Computed values

Within TASK, an O vacancy near the Al2O3/In-terminated InP(001) interface (0.7 Å into the amorphous Al2O3 from interface 2, the lower cation-terminated (001) face of InP against Al2O3, at a site bonded to 2 Al + 1 In) (remark: one site in one model; shallow levels aren't counted) is found to have a stable charge across the gap of InP of 0.00 e.
monolayer α-In2Se3-type Al2Se2Te whose planes run Se, Al, Se, Al, Te from the bottom (polar form with its fourfold metal at the bottom, uniform polarization reversal at fixed lattice) was studied in HSE06 on r2SCAN+rVV10 geometries (remark: not checked against measurements; may be much lower on another path; not at this method's own saddle), where its switching barrier (from the polar form) equals 243.60 meV per 5-atom cell.
the W–N bond-breaking step in wet etching of surface-oxidized tungsten nitride by aqueous HF with H3O⁺ (WO2(OH)-NHWO2OH cluster) (extra explicit H2O: 3, etchant: 1 mol/L, preassociated, pathway: metal binds incoming ligand first) was studied in r2SCAN-D4/SMD//B3LYP-D4 (remark: this method missed its lab check; the metal has fewer neighbors than in many solids, so may react far more easily than its film; the metal may hold too few waters; ωB97M-V's barriers on metals are below measured ones; forms with a further bridge, which can be much lower, were left out), where its Gibbs energy barrier at 25 °C (largest rise from the reactants or any minimum reached first) equals 22.7 kJ/mol and its log10 of the Eyring rate per bond in s⁻¹ (25 °C, 1 mol/L of preassociated etchant) equals 8.8.
The reaction O-H* + AlMe2(OiPr) → O-AlMe(OiPr)* + CH4 (first ligand exchange) on Ge(100)-(2×1), with one OH and one H on each dimer, and every OH on the same side of the row (1.28 nm² cell) was studied in HSE06-D3(BJ)//r2SCAN+rVV10 (remark: not checked against measurements), where its adsorption energy before reaction (negative if bound) equals -1.94 eV, its reaction energy (from the separated reactants to the separated products) equals -2.07 eV, its reaction energy (from the separated reactants to the separated products, at the best site found) equals -2.65 eV, its reaction energy (from the separated reactants to the adsorbed products, before desorption) equals -2.25 eV and its desorption energy of the gaseous product equals 0.19 eV.
Tl-substituted 3C-SiC (F-43m, 1.56% of the Si sublattice, dopant concentration 7.6×10²⁰ cm⁻³) (periodically repeated neutral dopants, lattice constants fixed at the undoped r2SCAN values, no SOC) was studied in r2SCAN (remark: not checked against measurements; its carriers are neither clearly free nor bound; the valence band edge is ill-defined), where its calculated mean energy of the majority-spin impurity band in the gap (above the valence band edge) equals 0.09 eV, its calculated bottom of the majority-spin impurity band in the gap (above the valence band edge) equals -0.05 eV, its calculated top of the majority-spin impurity band in the gap (above the valence band edge) equals 0.19 eV, its filling of the majority-spin impurity band in the gap equals 99 %, its share on Tl of the majority-spin impurity band in the gap equals 11 % and its share on Tl's neighbors of the majority-spin impurity band in the gap equals 27 %.
Within r2SCAN, S at a vacancy trap on the Al sublattice of AlRh (#221) (S coordinated by 8 Rh and 5 Al) is found to have a Bader charge of S of -0.53 e and a Bader volume of S of 14.1 Å³.
the reaction Rh(CH2CHCHCH2)(Cp)* + O* → Rh(cyclo[CCHCHCHCH])(CH2CHCHCH2)* + OH* on Rh(100) was studied in harmonic transition-state theory on optB88-vdW//rev-vdW-DF2 (remark: the same calculation in rev-vdW-DF2 missed its lab check on barriers; an adsorbate's ring lies on the surface, and has nearly left its metal; a lower path, on which other bonds change too, may exist), where its log10 of the forward rate constant in s⁻¹ (200 °C, per site at unit coverages) equals -5.0, its log10 of the forward rate constant in s⁻¹ (300 °C, per site at unit coverages) equals -1.9, its log10 of the forward rate constant in s⁻¹ (400 °C, per site at unit coverages) equals 0.2 and its log10 of the backward rate constant in s⁻¹ (300 °C, per site at unit coverages) equals -8.2.
Within DD-PBE0 on HSE06 geometries, Zn_Ga-Mg_Ga in monoclinic Ga2O3 (charge 0, spin 1, on the Ga site with 4 O at a mean 1.84 Å and the Ga site with 6 O at a mean 2.00 Å, about C1 symmetry, nucleus: O with 1 Ga at 1.89 Å, 1 Zn at 1.98 Å and 1 Mg at 2.07 Å, with the most spin) (remark: the ground state is unsure) is found to have an isotropic ¹⁷O hyperfine coupling a of -30.3 MHz, an axial ¹⁷O hyperfine coupling b (A∥ = a + 2b) of -61.9 MHz, a quadrupole coupling eQVzz/h of ¹⁷O of -12.2 MHz and a net spin on the atom (in its Voronoi cell) of 0.807 electrons.
Si (Fd-3m) with Ti on 1.56% of the Si sites (7.7×10²⁰ cm⁻³) (periodic array of neutral dopants, at the undoped r2SCAN lattice, no spin-orbit coupling) was studied in LAK on r2SCAN geometries (remark: the same calculation in HSE06 missed its lab check), where its calculated change in the band gap on doping (between the host-like band edges) equals -0.066 eV.
Within r2SCAN, Rh at the Σ7 (321)[-111] symmetric tilt grain boundary in bcc Mo (substituting for Mo 1.8 Å from the boundary plane, one solute atom per 0.93 nm²) (remark: this method missed its lab check) is found to have a segregation energy from a substitutional site in bulk Mo (negative if bound) of -0.89 eV.
tetragonal P42/nmc ZrO2 with Nd substituting 6.25% of the cation sites and charge-compensating vacancies on 1.56% of the O sites (film constrained in plane to the (001) net of the polar phase, biaxially strained by -2%, own lowest-energy orientation, alloy modeled by one Zr30Nd2O63 SQS) was studied in r2SCAN (remark: the same calculation in r2SCAN+rVV10 missed its lab check), where its energy relative to the polar Pca21 film equals -3.0 meV per formula unit.
Be on Si's site next to Ti on Si's site in 4H-SiC (P63mc) (on the hexagonal site of Si and the quasi-cubic site of Si, net spin 1 μB at charge -1 and 0 μB at charge -2) was studied in r2SCAN + one-dimensional multiphonon theory with HSE06 coupling (remark: such values missed their lab check badly, and real capture can be far faster), where its direct multiphonon capture cross-section at 300 K (electron capture at charge -1) equals 5.9e-22 cm².
Within PBEsol on r2SCAN geometries, an extra Sn atom in amorphous Ti35Al15N50 (relaxed from the largest voids, mean over sites) (remark: not checked against measurements; a learned potential made the glass) is found to have a solution energy (against bulk Sn) of 1.50 eV.
the reactant complex of the gas-phase ligand exchange Ni(dmap)2 + AlH3 → NiH(dmap) + AlH2(dmap) (singlet; dmap: 1-dimethylamino-2-propoxide) was studied in r2SCAN-D4//ωB97X-D3(BJ) (remark: not checked against measurements; spin-contaminated), where its enthalpy at 298 K relative to the separated reactants equals -163.7 kJ/mol.
Within r2SCAN+rVV10, the etch step (*O)3Si(NH2) + H2O(g) → (*O)3Si(OH) + NH3(g) (H2O replacing NH2) on α-cristobalite SiO2(101) with 4.9 NH2 per nm² (1.63 nm² cell) (remark: this method missed its lab check on barriers; the surface is metastable, as it has a lower form) is found to have an activation barrier (from the adsorbed state) of 1.40 eV, a transition-state energy (relative to the separated reactants) of 0.82 eV and a reverse barrier (from the adsorbed products) of 1.49 eV.
Within rev-vdW-DF2, an ordered monolayer of the thiol C11H22S (R-SH → RS* + ½ H2, R = undec-10-enyl) on clean Cu(100) (5.26 × 10¹⁴ molecules/cm², 2 per cell) (remark: this kind of calculation missed its lab check; without the metal adatoms that real thiolates bind; such tilts were far too large) is found to have a mean tilt of the tails from the surface normal of 28.5 degrees.